First-principles data

When the reaction La-O + NH3 → La-NH2 + H-O of one molecule with one La-O bond in amorphous La2Hf2O7 network (one representative site: d(La–O) = 2.55 Å, attacked La neighbors 8 O, leaving O neighbors 1 Hf + 3 La, ∠La–O–X = 101°, 111°, 115° from this bond) is calculated with rev-vdW-DF2 on r2SCAN+rVV10 geometries (remark: not checked against measurements; a learned potential made the glass; other bonds change too; the search is unsure in glasses with a metal; includes a lasting rearrangement of the glass), the encounter complex energy relative to the infinitely separated molecule and glass is 1.63 eV. We ran r2SCAN with a full core hole on an O atom (neighbours Ga at 1.87 Å (which has 4 O), Ga at 1.87 Å (4 O), Zn at 1.92 Å (4 O); 3.9 Å from the defect) at an O vacancy (charge 0; the missing O was bonded to 3 Ga; nearest metals Ga at 1.4 Å, Ga at 2.2 Å, Ga at 2.8 Å, Zn at 3.3 Å and Ga at 3.3 Å) in a-Ga-Zn-O (cation ratio Ga:Zn = 2:1) (1 eV broadening, energies calibrated against the measured ZnO peak) (remark: such values missed their lab check; a learned potential made the glass) and found that its O K-edge absorption threshold (taken at a cross-section of 0.25 Mb) is 532.64 eV, its spectral centroid Ec of the oxygen K-edge absorption in the range 528 to 548 eV is 538.83 eV, its 1st peak energy in O K-XANES (of 3 peaks) is 533.7 eV, its hν at the 2nd of 3 O K-edge absorption maxima is 537.2 eV and its E_peak (O K-edge absorption, peak 3 of 3) is 540.5 eV. We ran r2SCAN+rVV10 on a surface Cu atom (bonded to 9 Cu, and to C of the adsorbate; 0.1 Å above the adsorbate-free surface's top heavy atom; one of 3 alike) beside the adsorbed product of the step W(CO)6 → W(CO)5* + CO* on uncovered (111) face of copper (coverage 1.14 × 10¹⁴ cm⁻²) (remark: the product may have lower forms) and found that its shortest Cu–Cu bond length is 2.50 angstrom, its length of the longest copper–copper bond is 2.56 angstrom and its Cu–C bond length to the adsorbate is 2.02 angstrom. We ran PBEsol with a finer k-mesh on r2SCAN+rVV10 geometries on a ferroelectric Pca2_1 HfO2(111) film sandwiched between Ru(0001) electrodes under short-circuit conditions (6 cation planes thick, hcp Ru strained to fit the film, abrupt single-domain model, polarization counted from cubic fluorite, with 1 O removed for each outermost cation at its top interface, polarized toward the top interface) (remark: not checked against measurements; includes any change in the interface's reconstruction) and found that its O extraction energy from the stoichiometric interface (μO from O2 at 0 K, no correction applied) is 4.09 eV per O removed. When a 4-atom Pd cluster on bare rutile TiO2(110) (lowest form found, unreacted with the surface) is calculated with r2SCAN+rVV10 (remark: this method missed its lab check; this method wrongly makes the bulk metal magnetic; depends on the slab's thickness), the ΔE per atom relative to bulk metal is 1.58 eV. When the reaction N-H* + Sb(NMe2)3 → N-Sb(NMe2)2* + HNMe2 (first ligand exchange) on β-Si3N4(0001) surface with 6.0 NH2/nm² and 6.0 NH/nm² (surface cell area 1.50 nm²) is calculated with ωB97M-V//r2SCAN+rVV10 with a CCSD(T) cluster correction (remark: not checked against measurements; includes a rearrangement after desorption), the desorption energy of the volatile product is -0.51 eV. When C(N) in cubic BN in F-43m, No. 216 (total spin moment of 0 μB in the +1 charge state and 1 μB in the 0 charge state) is calculated with HISS (remark: such values missed their lab check), the vertical emission energy for recombination of a conduction band electron with the defect in charge state +1 is 4.76 eV and the vertical optical transition energy for hole ionization at q = +1 is 1.89 eV. When the Ti(Hf)-P(Si) associate in hafnon (HfSiO4) (charge -3, spin 1, about C1 symmetry, nucleus: Si with 4 O at 1.60 to 1.63 Å, 3.49 Å from the atom with the most spin) is calculated with DFT-HSE06, the Voronoi spin population of the atom is 0.005 electrons, the site-projected net spin of s character (PAW sphere) is 0.001 electrons, the net p-electron spin within the atom's projector augmented-wave sphere is 0.002 electrons and the atomic d spin population ρd (PAW sphere) is 0.001 electrons.